Computed values

180° ferroelectric domain wall lying in the (10-10) plane of wurtzite Ga₀.₅₆₅Sc₀.₄₃₅N, the zigzag inversion boundary IDB*, one random arrangement of 216 sites | r²SCAN+rVV10 (remark: not checked against measurements) | wall energy: 212 mJ/m² | mean barrier for the wall to move one step, held flat: 241 mJ/m²
180° ferroelectric domain wall lying in the (31-40) plane of wurtzite AlN, an IDB* with a kink every 3½ cells, whose step moves those kinks, at +1% biaxial strain across the polar axis | LDA on r²SCAN+rVV10 geometries (remark: not checked against measurements) | wall energy: 280.3 mJ/m² | barrier for the whole wall to move one step: 126.5 mJ/m²
180° ferroelectric domain wall lying in the (21-30) plane of wurtzite SiC, an IDB* with a kink every 2½ cells, whose step moves those kinks, at +4% biaxial strain across the polar axis | PBEsol (remark: not checked against measurements) | wall energy: 427.1 mJ/m² | barrier for the whole wall to move one step: 300.0 mJ/m² | change in polarization across the wall: 351.0 μC/cm²
180° ferroelectric domain wall lying in the (31-40) plane of wurtzite ZnO, an IDB* with a kink every 3½ cells, whose step moves those kinks | LDA on r²SCAN+rVV10 geometries (remark: not checked against measurements) | wall energy: 209 mJ/m² | barrier for the whole wall to move one step: 71.0 mJ/m²
the 180° domain wall on (10-10) in wurtzite Al0.954B0.046N, the zigzag inversion boundary IDB*, one random arrangement of 216 sites | HSE06 on r²SCAN+rVV10 geometries (remark: not checked against measurements) | wall energy: 235 mJ/m² | mean barrier for the wall to move one step, held flat: 526 mJ/m²
180° domain wall on the (110) plane of Pca2_1 Hf₀.₇₅Zr₀.₂₅O₂, with the tetragonal pattern kept and the polar layers shifted by half a cell, cations ordered with one Zr in each 12-atom cell | r2SCAN (remark: not checked against measurements) | wall energy: 388.1 mJ/m² | barrier for the whole wall to move one step (with oxygen staying in its cation tetrahedron): 30.1 mJ/m² | change in polarization across the wall (with oxygen staying in its cation tetrahedron): 104.1 μC/cm²
180° ferroelectric domain wall lying in the (10-10) plane of wurtzite Al₀.₈₃₃Sc₀.₀₈₃Ga₀.₀₈₃N, the zigzag inversion boundary IDB*, one random arrangement of 216 sites | r²SCAN on r²SCAN+rVV10 geometries (remark: not checked against measurements) | wall energy: 228 mJ/m² | mean barrier for the wall to move one step, held flat: 523 mJ/m²
t-BaTiO₃, 180° domain wall, (100) wall plane, at -2% biaxial strain across the polar axis | r2SCAN (remark: not checked against measurements) | wall energy: 27.7 mJ/m² | barrier for the whole wall to move one step: 160.7 mJ/m² | change in polarization across the wall: 104.0 μC/cm²
R3c LiNb₀.₃₆₄Ta₀.₆₃₆O₃ with a 180° domain wall on (11-20), the Y wall, one random arrangement of 220 sites | r²SCAN+rVV10 (remark: not checked against measurements) | wall energy: 112 mJ/m² | mean barrier for the wall to move one step, held flat: 29 mJ/m²
180° ferroelectric domain wall lying in the (11-20) plane of wurtzite BeO, the armchair inversion boundary | LDA on r²SCAN+rVV10 geometries (remark: not checked against measurements) | wall energy: 285.9 mJ/m² | barrier for the whole wall to move one step: 307.2 mJ/m²
180° domain wall on the (010) plane of Pca2_1 Hf₀.₃₇₅Zr₀.₆₂₅O₂, with the tetragonal pattern reversed and the polar layers in register, which is locally Pbca, one random arrangement of 168 sites | LDA on r²SCAN+rVV10 geometries (remark: not checked against measurements) | wall energy: -30 mJ/m² | mean barrier for the wall to move one step, held flat (with oxygen crossing the cation plane): 243 mJ/m²
180° ferroelectric domain wall lying in the (21-30) plane of wurtzite Al₀.₉₅₄Sc₀.₀₄₆N, an IDB* with a kink every 2½ cells, whose step moves those kinks, one random arrangement of 216 sites | r²SCAN+rVV10 (remark: not checked against measurements) | wall energy: 264 mJ/m²
the 180° domain wall on (11-20) in wurtzite Al0.625Sc0.375N, the armchair inversion boundary, one random arrangement of 240 sites | r²SCAN+rVV10 (remark: not checked against measurements) | wall energy: 198 mJ/m² | mean barrier for the wall to move one step, held flat: 149 mJ/m²
180° domain wall on the (010) plane of Pca2_1 Hf₀.₅Zr₀.₅O₂, with the tetragonal pattern reversed and the polar layers in register, which is locally Pbca, cations ordered in planes that alternate along c, at -2% biaxial strain across the polar axis | r2SCAN (remark: not checked against measurements) | wall energy: -60.6 mJ/m² | barrier for the whole wall to move one step (with oxygen staying in its cation tetrahedron): 447.3 mJ/m² | change in polarization across the wall (with oxygen staying in its cation tetrahedron): 117.6 μC/cm²
180° ferroelectric domain wall lying in the (11-20) plane of wurtzite Al₀.₈₃₃Yb₀.₁₆₇N, the armchair inversion boundary, one random arrangement of 240 sites | r²SCAN on r²SCAN+rVV10 geometries (remark: not checked against measurements) | wall energy: 252 mJ/m² | mean barrier for the wall to move one step, held flat: 251 mJ/m²
180° ferroelectric domain wall lying in the (10-10) plane of wurtzite GaN, the zigzag inversion boundary IDB*, at +3% biaxial strain across the polar axis | r²SCAN+rVV10 (remark: not checked against measurements) | wall energy: 285.6 mJ/m² | barrier for the whole wall to move one step: 444.2 mJ/m² | field that removes the barrier for the whole wall to move at 0 K: 24 MV/cm | change in polarization across the wall: 246.8 μC/cm²
the 180° domain wall on (11-20) in R3c LiTaO3, the Y wall, at -1% biaxial strain across the polar axis | LDA on r²SCAN+rVV10 geometries (remark: not checked against measurements) | wall energy: 70.9 mJ/m² | barrier for the whole wall to move one step: 34.5 mJ/m²
180° domain wall on the (010) plane of Pca2_1 HfO₂, with the tetragonal pattern reversed and the polar layers in register, which is locally Pbca, at -2% biaxial strain across the polar axis | r2SCAN (remark: not checked against measurements; a lower form on the path isn't counted) | wall energy: -69.7 mJ/m² | barrier for the whole wall to move one step (with oxygen crossing the cation plane): 218.5 mJ/m²
180° domain wall on the (010) plane of Pca2_1 Hf₀.₃₇₅Zr₀.₆₂₅O₂, with the tetragonal pattern kept and the polar layers in register, one random arrangement of 216 sites | PBEsol on r²SCAN+rVV10 geometries (remark: not checked against measurements) | wall energy: 333 mJ/m² | mean barrier for the wall to move one step, held flat (with oxygen staying in its cation tetrahedron): 31 mJ/m²
180° domain wall on the (010) plane of Pca2_1 ZrO₂, with the tetragonal pattern reversed and the polar layers shifted by half a cell, at -3% biaxial strain across the polar axis | PBEsol (remark: not checked against measurements) | wall energy: 215.5 mJ/m² | barrier for the whole wall to move one step (with oxygen staying in its cation tetrahedron): 187.8 mJ/m² | change in polarization across the wall (with oxygen staying in its cation tetrahedron): 128.9 μC/cm²
180° ferroelectric domain wall lying in the (31-40) plane of wurtzite ZnS, an IDB* with a kink every 3½ cells, whose step moves those kinks, at -2% biaxial strain across the polar axis | PBEsol (remark: not checked against measurements) | wall energy: 203.5 mJ/m² | barrier for the whole wall to move one step: 77.7 mJ/m² | change in polarization across the wall: 136.3 μC/cm²
180° ferroelectric domain wall lying in the (21-30) plane of wurtzite Al₀.₈₃₃Sc₀.₁₆₇N, an IDB* with a kink every 2½ cells, whose step moves those kinks, one random arrangement of 216 sites | HSE06 on r²SCAN+rVV10 geometries (remark: not checked against measurements) | wall energy: 229 mJ/m²
the 180° domain wall on (10-10) in wurtzite Zn0.833Mg0.167O, the zigzag inversion boundary IDB*, one random arrangement of 216 sites | LDA on r²SCAN+rVV10 geometries (remark: not checked against measurements) | wall energy: 184 mJ/m² | mean barrier for the wall to move one step, held flat: 249 mJ/m²
180° ferroelectric domain wall lying in the (10-10) plane of wurtzite Al₀.₈₃₃Mg₀.₀₈₃Si₀.₀₈₃N, the zigzag inversion boundary IDB*, one random arrangement of 216 sites | LDA on r²SCAN+rVV10 geometries (remark: not checked against measurements) | wall energy: 271 mJ/m² | mean barrier for the wall to move one step, held flat: 507 mJ/m²